With ωB97X-D3(BJ), we obtain for the reactant complex of the gas-phase protolysis MoH2(EtCp)2 + HCl → MoH(EtCp)2Cl + H2 (singlet spin state) a Mo-H bond length (bond that breaks during the reaction) of 1.68 angstrom, a Mayer bond order of the Mo–H bond broken in the reaction of 0.80, a H-Cl bond length (bond that breaks during the reaction) of 1.32 angstrom, a Mayer bond order of the H–Cl bond broken in the reaction of 0.86, a distance between the Mo and Cl atoms that become bonded in the reaction of 3.91 angstrom and a MBO of the Mo–Cl bond that forms in the reaction of 0.05.